DFT results

According to r2SCAN with HSE06 band edges, a P-site vacancy in orthorhombic PSY in Pnma (in the growth that favours it most) has a defect formation energy ΔHD,q (q = +3, EF = EV) of 1.42 eV, a defect formation energy ΔHD,q (q = +2, EF = EV) of 1.07 eV, a defect formation energy ΔHD,q (q = +1, EF = EV) of 0.86 eV, a defect formation energy ΔHD,q (q = 0, EF = EV) of 1.18 eV and a defect formation energy ΔHD,q (q = -1, EF = EV) of 1.63 eV.